Q: What does BLYP give for ScRuNiIn (F-43m)?
A: The elastic constant C44 is 56.14 GPa, the Poisson's ratio (Hill) is 0.336, the polycrystalline P-wave velocity is 4.798 km/s, the polycrystalline shear wave velocity is 2.384 km/s and the Debye temperature from elastic constants is 310.3 K.

Q: What does PET-OMat-S (machine-learned potential) give for HfSiZr (P4/nmm)?
A: The elastic constant C44 is 65.10 GPa and the Poisson's ratio (Hill) is 0.358.